| crystal | space group | functional | remark | ΔE$_{mix}$ vs. P21/m LaAlO$_{3}$ and P21/m GaAlO$_{3}$ [meV per atom] |
|---|---|---|---|---|
| LaGa$_{3}$Al$_{4}$O$_{12}$ | Cm, monoclinic | rMS-RPBEl | doubtful: it includes the strain energy of another functional's geometry | 77.27 |
| LaGaAl$_{2}$O$_{6}$ | P$\bar{1}$, triclinic | rMS-RPBEl | doubtful: it includes the strain energy of another functional's geometry | 15.20 |